Calculated properties

2H-WSe2 in P63/mmc, N on Se's site next to a vacancy of Se, 2H polytype, at the measured lattice, charge -1, C1 symmetry by HSE06 (remark: the ground state's spin is unsure) → average distance between the defect N atom and 3 neighboring W atoms 2.003 Å